Computed values

When Ag2In4AsPTe4 in C222 is calculated with r2SCAN meta-GGA, the θD from elastic constants is 187.0 K.
When the (100) surface of ordered Cd0.2Zn0.8S0.8Se0.2 in I-4m2 (7.8 Å slab) is calculated with r2SCAN+D4, the surface energy per unit area is 0.59 J m⁻².
When the (110) surface of WTiO4 in Pmc21 (3.6 Å film) is calculated with DFT (PBEsol), the surface energy per unit area is 0.51 J m⁻².
When Mg_Zn[0] (site 2 of 3) in MgCd2Zn3S6 in P3m1 (48-site supercell) is calculated with RS-DDH, the calculated largest Eg near the Fermi energy is 2.918 eV and the calculated energy of the lowest unoccupied state relative to the highest occupied state is 2.918 eV.